Simulation summary

With DFT-PBEsol, we obtain for monoclinic Pb2Zr3O8 (space group C2/m) a formation enthalpy of -2.73 eV/atom. Calculations on triclinic C12H12N2Te2 (space group P-1) (-1.5% [001] uniaxial strain) with PET-OMAD-S+D3(BJ) (machine-learned potential) yield an energy difference ΔE with respect to the unstrained lattice of 0.107 meV/atom and an applied uniaxial stress (σ > 0 for tension) of -0.202 GPa. With MACE-MPA-0 (machine-learned potential), we obtain for trigonal Zr2Ni3Si4 (space group P-3m1) a single-crystal elastic constant C44 of 36.32 GPa, a polycrystalline Poisson's ratio ν (Hill average) of 0.357, an isotropic aggregate VP of 5.624 km/s, an isotropic aggregate VS of 2.650 km/s and an elastic Debye temperature θD of 356.6 K. Calculations on monoclinic SbAs3S4Te2 (space group Cm) with hybrid DFT (HSE06) yield a calculated Eg^dir of 1.090 eV and a hole effective mass (harmonic mean over directions) of 0.805 m0. With DFT (LDA), we obtain for Y5LiIn4 (space group P4/mmm) a calculated band-gap energy of 0.00 eV. Calculations on Nb3B4 (space group Immm) with DFT (r2SCAN) yield a density of states within about 0.2 eV of the Fermi energy of 0.278 states/eV per atom. With TASK, we obtain for monoclinic Gd2TaNbO8 (space group P2) a calculated band-gap energy of 4.47 eV. With MACE-MPA-0 (machine-learned potential), we obtain for K2GeF6 (space group P-3m1) (+1.2% biaxial strain in the (0001) plane) an energy difference ΔE with respect to the unstrained lattice of 0.730 meV/atom and an average in-plane normal stress (+ tensile, − compressive) of 0.628 GPa.